Calculated properties

| Formula | System | Functional | Remark | Result |
|---|---|---|---|---|
| amorphous SiO2 with a surface OH density of 4.1 nm⁻² | etch step (*O)SiF3 + H2S(g) → *OH + SiF3(SH)(g) (H2S breaking the last Si-O back bond; once the site has reacted with 2 HF), Si site with initial Si-F bond lengths of 1.56, 1.57 and 1.57 Å and Si-O of 1.60 Å, cleavage of the 1.60 Å bond, 1.45 nm² surface cell | HSE06-D3(BJ)//r²SCAN+rVV10 with a ωB97M-V cluster correction | r2SCAN+rVV10 missed its lab check on barriers; one patch of a glass that a learned potential made; one site of one small amorphous model; the surface is metastable, as it has a lower form | activation barrier relative to the adsorbed reactants 1.70 eV; E_TS (relative to separated reactants) 1.27 eV; transition-state energy relative to the adsorbed products 0.86 eV |
| Si(100) (2×1) reconstructed surface with every dimer atom capped by one H | reaction Si-H* + HfCl4 → Si-HfCl3* + HCl, lateral cell area: 1.18 nm² | r²SCAN+rVV10 | this method missed its lab check on barriers | activation energy from the adsorbed state 1.70 eV; apparent activation energy relative to the separated reactants 1.24 eV |